Calculated properties

According to LAK on r2SCAN geometries, an O atom (bonded to 3 In and 1 Zn; 3.20 Å from the defect) at an O vacancy holding one H (charge -1; as H on metal; the missing O was bonded to 3 In; nearest metals In at 1.5 Å, In at 2.1 Å, In at 2.4 Å, Zn at 2.4 Å and In at 3.6 Å) in a-InZnO (In:Zn = 2:1) (remark: such values missed their lab check; a learned potential made the glass; it may ionize in a larger cell; metals trap two of the electrons, and in HSE06 such forms are almost never as stable as charge +1; includes a lasting rearrangement of the glass) has a NQCC C_Q for ¹⁷O of -3.25 MHz. At the HSE06 on r2SCAN geometries level, an O atom (bonded to 1 In, 2 Ga and 1 Zn; 3.46 Å from the defect) at interstitial H (charge +1; as a hydroxyl; nearest metals Zn at 2.4 Å, Ga at 2.4 Å, In at 2.7 Å, Zn at 3.1 Å and In at 3.1 Å) in amorphous mixed oxide of indium, gallium and zinc in the atomic proportions 1:3:2 (remark: such values missed their lab check; a learned potential made the glass) shows a NQCC C_Q for ¹⁷O of 1.77 MHz. At the r2SCAN level, an O atom (bonded to 1 In and 2 Ga at 1.85 to 2.09 Å) in a-InGaO (In:Ga = 1:2) (non-defective cell, melt-quench realization 2) (remark: such values missed their lab check; a learned potential made the glass) shows a NQCC C_Q for ¹⁷O of 5.91 MHz and a quadrupolar asymmetry parameter η_Q of 0.60. At the LAK on r2SCAN geometries level, an O atom (bonded to 4 Zn; 3.21 Å from the defect) at interstitial H (charge -1; as a hydroxyl; nearest metals Zn at 2.5 Å, Zn at 2.5 Å, Zn at 2.6 Å, Zn at 2.6 Å and Zn at 3.1 Å) in amorphous Ga-Zn oxide (Ga:Zn = 1:5) (remark: such values missed their lab check; a learned potential made the glass; metals trap two of the electrons, and in HSE06 such forms are almost never as stable as charge +1; includes a lasting rearrangement of the glass) shows a NQCC C_Q for ¹⁷O of 2.30 MHz. According to LAK on r2SCAN geometries, an O atom (bonded to 1 In and 2 Ga; to 2 In and 2 Ga without the defect; 2.79 Å from the defect) at an O vacancy holding two H (charge 0; as two H on metals; the missing O was bonded to 1 In, 1 Ga and 2 Zn; nearest metals Zn at 2.0 Å, Zn at 2.0 Å, Ga at 2.5 Å, In at 2.8 Å and Zn at 3.1 Å) in amorphous In-Ga-Zn oxide (In:Ga:Zn = 2:1:2) (remark: such values missed their lab check; a learned potential made the glass; includes a lasting rearrangement of the glass) has a NQCC C_Q for ¹⁷O of 4.64 MHz. At the r2SCAN level, an O atom (bonded to 1 In and 2 Ga at 1.81 to 2.31 Å) in a-InGaO (In:Ga = 3:1) (non-defective cell, melt-quench realization 3) (remark: such values missed their lab check; a learned potential made the glass) shows a NQCC C_Q for ¹⁷O of 6.07 MHz and a quadrupolar asymmetry parameter η_Q of 0.21. According to r2SCAN with semicore states, an O atom (bonded to 2 In and 2 Zn at 2.03 to 2.14 Å) in amorphous InGaZnO₄ generated with a cooling rate of 3 K/ps (non-defective cell, melt-quench realization 1) (remark: such values missed their lab check; a learned potential made the glass; the sign means little, as η is near 1) has a NQCC C_Q for ¹⁷O of 1.44 MHz. According to LAK on r2SCAN geometries, an O atom (bonded to 3 In; 3.24 Å from the defect) at interstitial H (charge +1; as a hydroxyl; nearest metals In at 2.4 Å, In at 2.6 Å, In at 2.8 Å, In at 2.9 Å and In at 3.4 Å) in amorphous In-Ga-Zn oxide (In:Ga:Zn = 3:1:2) (remark: such values missed their lab check; a learned potential made the glass) has a NQCC C_Q for ¹⁷O of 4.36 MHz.